At the r²SCAN+rVV10 level, GaB3N4 (space group Imm2) (at a pressure of 3 GPa) shows a lattice parameter a of 2.637 angstrom, a length of lattice vector b of 12.42 angstrom, a unit-cell edge length c of 4.733 angstrom, a mass per unit volume of 3.388 g/cc, a mean nearest-neighbour distance of 1.498 angstrom and an average Ga-site bond length (3 nearest neighbors) of 1.701 angstrom.
According to r²SCAN+D3(BJ)-ATM, TiVO4 (space group I-4m2) (started as F222) has a N(E) within ~0.2 eV of E_F of 0.549 states/eV per atom, a spin polarisation near the Fermi level of 99.99 % and a largest local spin magnetic moment μ_spin of 0.860 μ_B.
At the DFT-PBE level, Sr2HfRuO6 (space group I4/m) (sheared by +2.25% between the [110] and [001] axes) (remark: doubtful: the cells may differ in a second way, such as a distortion that only some of them made, so their differences needn't come from the stated change) shows a mean nearest-neighbour distance of 2.127 angstrom, a min. O–1NN distance of 1.997 angstrom and a maximum first-shell bond length around oxygen of 2.072 angstrom.
According to PBE+D3(BJ), TaPt3S2Se6 (space group Pm) (+2% biaxial strain parallel to (010)) has a maximum first-shell bond length around selenium of 3.148 angstrom and a strain along the (010) plane normal of -0.860 %.
According to DFT-PBE, Zn2As2O7 (zinc pyroarsenate) (space group C2/m) has a computed E_g (direct) of 2.132 eV.
At the DFT-PBE level, YScInN3 (space group P3m1) (remark: doubtful: it includes the strain energy of another functional's geometry) shows a formation energy of -1.07 eV atom⁻¹.
According to PET-MAD-S 1.6 (machine-learned potential), In3PSb2 (space group P3m1) has a bulk elastic modulus of 48 GPa.
At the DFT-HSE06 level, ordered AlSe0.75S0.25 (space group P3m1) shows a computed E_g (direct) of 3.133 eV.